Computed values

ωB97M-V//ωB97X-D3(BJ) predicts that gaseous C2F3Cl (name: chlorotrifluoroethylene) has a Cl 3p character of the excess-electron orbital in the relaxed anion of 40 %, a C 2p character of the excess-electron orbital in the relaxed anion of 31 %, a C 2s character of the excess-electron orbital in the relaxed anion of 16 %, a F 2p character of the excess-electron orbital in the relaxed anion of 8 %, a fraction of the relaxed anion's excess-electron orbital outside the occupied free-atom shells of 5 % and an RMS radius of the excess-electron orbital in the relaxed anion of 1.8 Å.
TASK predicts that hydrogen at an interstitial site near the junction of monoclinic-phase HfO2(001) and amorphous SiO2 (6.3 Å inside a-SiO2 from interface 1, coordinated by 1 O (q = +1) or 1 Si (q = -1)) (remark: one site in one model; a metastable level in HSE06; its depth differs with its charge; the same calculation in HSE06 missed its lab check) has an E(0/-1) − E_v, m-HfO2 of 2.50 eV.
r2SCAN predicts that the gallium nitride GaN (P6_3mc) (wurtzite-type, equal biaxial tensile strain parallel to (0001), out-of-plane lattice parameter optimized) has a strain along the plane normal under 12% biaxial strain of -5.8 %, a strain along the plane normal under 14% biaxial strain of -7.7 %, a strain along the plane normal under 15% biaxial strain of -9.6 %, a strain along the plane normal under 15.2% biaxial strain of -10.7 % and a strain along the plane normal under 16% biaxial strain of -20.7 %.
r2SCAN-D4//ωB97X-D3(BJ) gives the gas-phase dissociation W(OMe)3 → W(OMe)2 + OCH3 (remark: not checked against measurements; a ground state's spin is unsure) a bond dissociation energy (BDE) at 0 K of 3.82 eV.
r2SCAN gives RhAl (CsCl prototype), Σ5 (310)[001] symmetric tilt GB, Mo on Rh site (solute on the roomiest Rh site, 0.84 nm² of boundary per solute atom) (remark: not checked against measurements) a ΔE_seg from a substitutional site in bulk RhAl (negative = attractive) of -0.56 eV.
r2SCAN gives one N atom replacing one O atom in a-InGaZnO4 (first shell of the O site before the defect is introduced: Zn at 1.96 Å, In at 2.03 and 2.08 Å) (remark: a learned potential made the glass; not checked against measurements, and a related check on crystals missed; one site in one model; in a larger cell the conduction band may take its electrons) a (+1/-1) CTL above the VBM of 0.66 eV.
r2SCAN gives iron replacing gallium in gallium phosphide GaP a minimum Fe–P interatomic distance in charge state 0 of 2.33 Å, a Δr(Fe) from the lattice site, q = 0 of 0.03 Å, a minimum Fe–P interatomic distance in charge state -1 of 2.32 Å, a Δr(Fe) from the lattice site, q = -1 of 0.03 Å, a minimum Fe–P interatomic distance in charge state -2 of 2.25 Å and a Δr(Fe) from the lattice site, q = -2 of 0.01 Å.
PBEsol on r2SCAN geometries predicts that the I2-type BSF on (0001) in beryllium oxide BeO (P6_3mc) (3% tensile strain normal to the plane, including the work done against the constant normal stress) has a change in electron potential energy across the fault in the direction of the cation face of -0.201 eV.